When Rh2Cu3 (C2/m) is calculated with HSE06, the theoretical band gap is 0.00 eV.
When LaYPd2O5 (Pm) is calculated with PBEsol (remark: doubtful), the hole mass (harmonic mean over directions) is 4.518 m_e.
We ran r2SCAN on SnPbHgO2Cl2 (Cm) and found that its lowest optical phonon at the zone centre (negative if imaginary) is 40.96 cm⁻¹, its mean electronic relative permittivity is 4.914 and its long-wavelength refractive index (mean over directions) is 2.217.
When Heusler TiRu2Al (Fm-3m) is calculated with LDA, the formation energy is -0.73 eV/atom.
When LaAuZn (P-6m2) is calculated with WC, the formation energy is -0.65 eV/atom.
When Ta2RuCN2 (Pm) is calculated with r2SCAN, the density of states within about 0.2 eV of the Fermi level is 0.487 states/eV per atom, the Drude plasma energy (mean over directions) is 2.963 eV and the resistivity times mean free path, ρλ (mean over directions) is 16.43 10⁻¹⁶ Ω m².
We ran AM05 on MnIn (P6/mmm) and found that its formation energy is 0.26 eV/atom.
When Nb2SeS (Pmm2) is calculated with PBEsol, the volume is 16.3 Å³/atom.
When Mg6GaSn (P4/mmm) is calculated with HSE03 (remark: without LO-TO splitting), the highest zone-center phonon frequency is 255 cm-1.
When NiAu3 (P4/mmm) (-1.5% biaxial strain in the (001) plane) is calculated with HSE06, the lowest optical phonon at the zone centre (negative if imaginary) is 72.11 cm⁻¹.
When PdPt2TeS5 (Cm) is calculated with vdW-DF-cx, the density of states within about 0.4 eV of the Fermi level is 0.251 states/eV per atom and the energy of mixing from Pt3TeS5 and Pd3TeS5 in the Cm structure is -0.553 meV/atom.
When Sr2SnSiGe (Pm) is calculated with r2SCAN, the theoretical band gap is 0.00 eV.